First-principles data

Within PBEsol, Br solute at the Σ9(114)[1-10] STGB in bcc Mo (solute coverage of one atom per 0.84 nm²) (remark: the same calculation in r2SCAN missed its lab check) is found to have a segregation energy from a substitutional site in bulk Mo (negative if bound) (most stable site) of -1.38 eV.